DFT results

orthorhombic B4TbV (Pbam) by GGA-PBEsol → ρph(300 K) along the most conductive axis 29.31 uOhm cm, resistivity anisotropy ρ_max/ρ_min 2.06, phonon-limited electrical resistivity at 77 K from the Ziman formula 2.67 uOhm cm, temperature coefficient of the phonon-limited resistivity at 300 K 0.490 % per K, Drude relaxation time at 300 K 34.1 fs, PBEsol plasma energy 1.84 eV